{"formula": "isolated neutral Ba–Tl atom pair", "case": "vs. E_cm, classical scattering on the repulsive part of V(r), lowest state found", "xc": "scalar-relativistic MP2", "remark": "not checked against measurements", "momentum-transfer cross section (at 100 eV) [Å²]": 6.35, "momentum-transfer cross section (at 300 eV) [Å²]": 4.07, "momentum-transfer cross section (at 1000 eV) [Å²]": 2.37, "momentum-transfer cross section (at 3000 eV) [Å²]": 1.32}
{"formula": "isolated neutral O–Ti atom pair", "case": "vs. E_cm, classical scattering on the repulsive part of V(r), lowest state found", "xc": "scalar-relativistic r2SCAN", "remark": "not checked against measurements", "momentum-transfer cross section (at 100 eV) [Å²]": 1.98, "momentum-transfer cross section (at 300 eV) [Å²]": 1.19, "momentum-transfer cross section (at 1000 eV) [Å²]": 0.573, "momentum-transfer cross section (at 3000 eV) [Å²]": 0.233}